Calculated properties

Mn2ZnSe4 (space group I41/amd), neutral antisite manganese on the zinc sublattice, 28-atom host supercell, chemical potentials taken from the elemental phases by MACE-MPA-0 (machine-learned potential) → formation energy 0.4 eV
NaCl-type NdS, neutral missing neodymium atom, 32-atom supercell by DFT-PBEsol → density of states within about 0.4 eV of the Fermi level 2.990 states/eV per atom, spin polarisation near the Fermi level 91.12 %, net spin moment of the cell 53.56 μB, largest spin moment on one atom 3.299 μB
NbLi3S4 (space group P-43m) by DFT-PBEsol → mean electronic relative permittivity 3.142, long-wavelength refractive index (mean over directions) 1.772, birefringence (extraordinary less ordinary index) 0.000
Sr6Li2SbAsO12 (space group R-3) by DFT-PBEsol → longitudinal speed of sound in a polycrystal 5.783 km/s, transverse speed of sound in a polycrystal 3.224 km/s, elastic Debye temperature 449.3 K
Zr2LaKO6 (space group I-42m) by DFT-PBEsol → hole mass (harmonic mean over directions) 1.289 m_e
Al2Ga2InAs5 (space group I-4m2), (100) slab, film thickness 8.1 Å by DFT-PBEsol → ionization energy 5.0 eV
4H-SnS2, 2D sheet, thickness of 2 layers by rSCAN → electron affinity 5.3 eV; vs experimental value: SnS2 (P-3m1): electron affinity 4.16 eV (single crystal, 300 K, slight surface contamination, possible band bending, XPS and IPES)
MoWS2Se2 (space group Cm), 2D sheet, 1-layer-thick film by r²SCAN+D3(BJ) (remark: doubtful) → electron affinity 3.7 eV
CuNi2Co (space group Pmm2) by DFT-PBEsol → Poisson's ratio (Hill average) 0.311, longitudinal speed of sound in a polycrystal 5.958 km/s, transverse speed of sound in a polycrystal 3.120 km/s, elastic Debye temperature 472.8 K
In2BAlN4 (space group I-4), zinc substitutional on indium (site 2 of 2), 1/10 substitution by DFT-PBEsol (remark: doubtful: the moment doesn't fit the electron count, so bands are partly filled on this k-mesh) → net spin moment of the cell 0.829 μB, largest spin moment on one atom 0.076 μB
ordered Sn0.6Si0.35Ge0.05 (space group Pm) by DFT-PBEsol → volume 29 Å³ per atom
ordered W0.5Mo0.5Ru3 (space group Amm2), (11-20) biaxial strain, ε_∥ = -4.5% by DFT-r2SCAN → density of states within about 0.4 eV of the Fermi level 0.869 states/eV per atom